Simulation summary

Crystal & Case & Functional & Remark & Result \\
\hline
surface-fluorinated (-111)-oriented monoclinic HfO$_2$ (fluorine areal density 18.3 nm⁻²) & Mo atom (bonded to 6 F) of intact adsorbed MoF6, coverage = 0.76/nm2 & r2SCAN+rVV10 & the surface is metastable, as it has a lower form; a bond of the surface opens & d$_{min}$(Mo–F) 1.81 Å; d$_{max}$(Mo–F) 1.91 Å; height above the topmost non-hydrogen atom of the adsorbate-free surface 1.9 Å \\
α-cristobalite SiO2(101) with 2.4 OSiMe3 and 2.4 OH per nm² & band of the antisymmetric Si-C stretch of CH3 bonded to Si (mixed with the rock of CH3 bonded to Si; 3 modes per cell), 1.6 nm² cell & DFT-PBEsol & one of several forms of this termination & average length of the stretching bonds 1.864 Å \\